{"formula": "AgMnAs", "sg": "P4/nmm, no. 129", "xc": "r²SCAN", "largest principal effective mass of holes [m0]": 1.27, "splitting between the top two valence bands at the VBM [eV]": 0.00, "smallest splitting between the lowest and next conduction bands near the conduction band minimum [eV]": 1.16, "minimum VB1–VB2 splitting over states near the VBM [eV]": 0.00}
{"formula": "Ga₂FeTe₄", "sg": "I4̄, no. 82", "xc": "r2SCAN+rVV10", "largest principal effective mass of holes [m0]": 14.93, "splitting between the top two valence bands at the VBM [eV]": 0.68, "smallest splitting between the lowest and next conduction bands near the conduction band minimum [eV]": 0.39, "minimum VB1–VB2 splitting over states near the VBM [eV]": 0.38}
{"formula": "YSeI", "sg": "Pmmn, no. 59", "xc": "r²SCAN", "largest principal effective mass of holes [m0]": 1.05, "splitting between the top two valence bands at the VBM [eV]": 0.49, "smallest splitting between the lowest and next conduction bands near the conduction band minimum [eV]": 0.00, "minimum VB1–VB2 splitting over states near the VBM [eV]": 0.01, "energy separation between the CBM and the opposite-spin conduction band edge [eV]": 0.00, "abs(Ev↑ − Ev↓) [eV]": 0.00}
{"formula": "Sr₂OBr₂", "sg": "Ibam, no. 72", "xc": "r2SCAN+rVV10", "largest principal effective mass of holes [m0]": 49.75, "splitting between the top two valence bands at the VBM [eV]": 0.23, "smallest splitting between the lowest and next conduction bands near the conduction band minimum [eV]": 1.32, "minimum VB1–VB2 splitting over states near the VBM [eV]": 0.07, "energy separation between the CBM and the opposite-spin conduction band edge [eV]": 0.00, "abs(Ev↑ − Ev↓) [eV]": 0.00}